| Crystal | Symmetry | Case | Method | Remark | ΔE$_{form}$ at ε$_{vol}$ = -1.5% (hydrostatic), q = -1, E$_{F}$ at VBM [meV] | ΔE$_{form}$ at ε$_{vol}$ = +1.5% (hydrostatic), q = -1, E$_{F}$ at VBM [meV] | ΔE$_{form}$ (-2% biaxial strain, (001) plane, q = -1, E$_{F}$ at VBM) [meV] | ΔE$_{form}$ (+2% biaxial strain, (001) plane, q = -1, E$_{F}$ at VBM) [meV] | Change in defect formation energy at -1% strain under uniaxial stress along [100] for charge state -1, most favorable orientation, Fermi level at the VBM [meV] | Change in defect formation energy at +1% strain under uniaxial stress along [100] for charge state -1, most favorable orientation, Fermi level at the VBM [meV] |
|---|---|---|---|---|---|---|---|---|---|---|
| alpha-quartz silicon(IV) oxide | P3$_{2}$21 | complex formed by a carbon atom occupying an oxygen lattice site and an arsenic atom occupying a silicon lattice site, ground-state structure at each charge state q | DFT-HSE06 | not checked against measurements | 100 | -95 | 389 | -354 | 21 | -138 |
| α-aluminum(III) oxide | - | complex formed by a magnesium atom occupying an aluminum lattice site and a carbon atom occupying an oxygen lattice site, ground-state structure at each charge state q | DFT-HSE06 | the supercell may bias an open shell's anisotropy; not checked against measurements | 244 | -242 | 390 | -638 | 41 | -141 |